First-principles data

Calculations on orthorhombic CuY₂Ge in Amm2, orthorhombic with PET-OMAD-S (machine-learned potential) yield a formation energy from the elements of -0.63 eV atom⁻¹.
Calculations on Ga6PAs2Sb3 in P3m1 with DFT-PBEsol yield a formation energy from the elements of -0.18 eV atom⁻¹.
Calculations on MgZrAuZn in F-43m with PBEsol+SOC yield a formation energy from the elements of -0.47 eV atom⁻¹.
With rSCAN, we obtain for tetragonal GaAuNi₂ in P4/mmm, tetragonal a formation energy from the elements of -0.20 eV atom⁻¹.
With DFT-PBEsol, we obtain for rhombohedral HgCa₂O₃ in R-3m, rhombohedral a formation energy from the elements of -2.23 eV atom⁻¹.
With DFT-PBEsol, we obtain for Li4CuNBr2 in Immm a formation energy from the elements of -0.99 eV atom⁻¹.
With DFT-PBEsol, we obtain for tetragonal Cu₂PtNb in P4/mmm, tetragonal a formation energy from the elements of 0.00 eV atom⁻¹.
With PET-MAD-S 1.6 (machine-learned potential), we obtain for Ta5MoPt2 in P-4m2 a formation energy from the elements of -0.35 eV atom⁻¹.
Calculations on tetragonal KO₄Cl in I-42m, tetragonal with RPA@r2SCAN yield a formation energy from the elements of -0.62 eV atom⁻¹. In the lab, KO4Cl (Pnma) shows a formation enthalpy of -432.75 kJ/mol (298 K).
With WC, we obtain for tetragonal PtAuSrSi₂ in I-4m2, tetragonal a formation energy from the elements of -0.69 eV atom⁻¹.
Calculations on In2Au2Pd in P-3m1 with mBEEF yield a formation energy from the elements of -0.33 eV atom⁻¹.
Calculations on tetragonal ordered Ta₀.₂₅Nb₀.₇₅Pd in I4/mmm, tetragonal with SevenNet-0 (machine-learned potential) yield a formation energy from the elements of -0.25 eV atom⁻¹.